Formula, Space group, System, Functional, Remark, Result
Ti4MoCo3, P4/mmm, -, DFT-HSE06, -, density of states within about 0.4 eV of the Fermi energy 0.633 states/eV per atom
Hf3Cr3As2P, P-6, -, HSE03, -, density of states within about 0.4 eV of the Fermi energy 0.551 states/eV per atom; mixing energy relative to HfCrP and HfCrAs in the P-62m structure 17.80 meV/atom
Hf3Ti5C2N4, P1, -, r2SCAN+rVV10+SOC, doubtful: it includes the strain energy of another functional's geometry, enthalpy of formation -1.5 eV per atom
Au3Ag2Bi3, P6_3/mcm, "In substituting for Ag (In_Ag), 1 out of 8", DFT-PBEsol, -, substitutional energy -0.2 eV
Ba3NbCr2O9, P-3m1, "neutral vacant Cr site (Va_Cr), calculated in a cell of 30 atoms", DFT-PBEsol, -, density of states within about 0.4 eV of the Fermi energy 0.425 states/eV per atom; spin polarization near the Fermi level -11.83 %; net spin magnetic moment per cell 0.250 Bohr magnetons; maximum local spin moment 1.508 Bohr magnetons
Cr2GaC MAX phase, -, "B substituting for C (B_C), B doping level: 12.5%", DFT-PBEsol, -, density of states within about 0.4 eV of the Fermi energy 0.879 states/eV per atom
SrLa2(1 1 0) surface, I4/mmm, 5.3 Å thick film, DFT-HSE06, doubtful, density of states within about 0.2 eV of the Fermi energy 1.162 states/eV per atom
Ba4LiAg3Cu4As8, I-42m, -, DFT-HSE06, -, calculated bandgap energy 0.0 eV
IrRh7, Fm-3m, "Ni substituting for Ir (Ni_Ir), 1 out of 4", optB88-vdW, -, density of states within about 0.4 eV of the Fermi energy 1.327 states/eV per atom
Ti2NbIn(0 0 1) surface, Cmcm, 4.7 Å thick film, DFT-PBEsol, "doubtful: the cells may differ in a second way, such as a distortion that only some of them made, so their differences needn't come from the stated change", work function Φ 4.4 eV
Ti6Rh8NiPd, I4/mmm, -, DFT-PBEsol, -, enthalpy of formation -0.7 eV per atom
Ni10Au2In3Co, Pmmm, -, DFT-HSE06, -, magnetic moment 0.5 μB/atom
HfCu2, P6/mmm, "Ag substituting for Cu (Ag_Cu), 1 out of 24", DFT-PBEsol, -, substitutional energy 0.4 eV
Mg2CdS2Se(0 1 0) surface, Cmc2_1, 7.1 Å thick film, DFT-HSE06, -, ionisation energy 6.8 eV
HfNb2Si2, P4/mbm, "(100) surface, 13.6 Å film", DFT (LDA), doubtful: it includes the strain energy of another functional's geometry, surface energy γ 2.9 J m⁻²
In3Al3P2As4, P3m1, "neutral As-on-In antisite (site 2 of 3), 48-atom cell, from the pure elements", DFT-r2SCAN, -, formation enthalpy 2.0 eV
Ag2CuSnS4, I-4, "Bi substituting for Sn (Bi_Sn), 1 out of 4", DFT-PBEsol, -, substitutional energy 1.0 eV
SrMg4O5, C2/m, -, DFT-r2SCAN, -, volume per atom 11 Å3/atom
SrMgAu2Ga2, P-3m1, -, DFT-r2SCAN, doubtful, density of states within about 0.4 eV of the Fermi energy 0.367 states/eV per atom
Pb4SSe2Te(1 1 0) surface, P4/mmm, 6.2 Å thick film, r2SCAN+rVV10, -, ionisation energy 4.3 eV
Co3In2O8, C2/m, "neutral In interstitial (In_i), calculated in a cell of 26 atoms", HSE12s, doubtful: a label or description may not fit the structure that was computed, net spin magnetic moment per cell 3 Bohr magnetons; maximum local spin moment 1.870 Bohr magnetons
Co3Si(1 1 0) surface, Cmcm, 14.2 Å thick film, CHGNet 0.3.0 (machine-learned potential), -, surface energy γ 1.4 J m⁻²
Hf4Mn, I4/m, "neutral vacant Hf site (Va_Hf), 25-atom cell, Hf-rich growth conditions", MS0, doubtful: it includes the strain energy of another functional's geometry, formation enthalpy 2.8 eV
VPt4S3Se7, Cm, "nanosheet, number of layers: 1", HSE06+D3(BJ), -, maximum local spin moment 1.309 Bohr magnetons